Computed values

Crystal  Space group  Theory  Calculated band gap [eV]
Hf4Ti11WO32  P1  hybrid DFT (HSE06)  1.21
Pb2HfO6  P4_2/mnm  DFT (r2SCAN)  1.10
Li2BeGeS4  I-4  hybrid DFT (HSE06)  3.89
SbO(PO4)  C2/c  evGW0  6.36